First-principles data

Ag1 Au1 Ga2 O4 (C2, monoclinic) / DFT (LDA) / calculated min. direct gap: 1.302 eV